DFT results

At the DFT (PBE) level, In3SbSeTe5 (Cm) (on the lattice of Bi3SbSeTe5) (remark: doubtful: a control may not isolate what it is meant to, or may not be quite as described) shows a computed E_gap of 0.2 eV.